the gas-phase abstraction WH2Cp2 + Cl → WHCp2 + HCl by transition-state theory with Eckart tunneling on PW6B95-D3(BJ)//ωB97X-D3(BJ) (remark: not checked against measurements; in ωB97M-V at 300 °C it's limited by collisions, so only an upper bound; overstated, as the saddle lies below the reactants; strong spin-orbit coupling is left out) → log10 rate constant (cm3 molecule-1 s-1, 100 °C, high-P limit) -9.4, log10 rate constant (cm3 molecule-1 s-1, 200 °C, high-P limit) -9.4, log10 rate constant (cm3 molecule-1 s-1, 300 °C, high-P limit) -9.3, log10 rate constant (cm3 molecule-1 s-1, 400 °C, high-P limit) -9.3